First-principles data

LaLuSc2O6 (space group Imm2), N(O) (site 3 of 3), 1 of 18 replaced by HISS → computed gap between filled and empty levels 3.100 eV, net spin moment of the cell 1 μB, largest spin moment on one atom 0.750 μB
In2PSb (space group Pm) by DFT (LDA) → computed gap between filled and empty levels 0.000 eV